HISS predicts that N_O in a-InGaZnO4 (cooling rate 3 K/ps) (at an O site originally bonded to Ga at 1.85 Å, Zn at 1.97 Å, Zn at 2.14 Å, In at 2.21 Å, Fermi level at the conduction band minimum, against ½N2 and ½O2) (remark: a learned potential made the glass; not checked against measurements, and a related check on crystals missed; one site in one model) has a formation energy in charge state -1 of 3.56 eV. PBEsol ΔSCF on r2SCAN+rVV10 geometries predicts that an O atom (bonded to Mo, and to Rh of the surface; one of 2 alike) of intact adsorbed MoO2Cl2 on bare Rh(111) surface (coverage 1.01 per nm²) (remark: not checked against measurements; at best metastable, as a reacted form is lower) has an O 1s binding energy shift relative to O bonded to Mo in gas-phase MoO2Cl2 (work function of the adsorbate-free surface added) of -3.05 eV.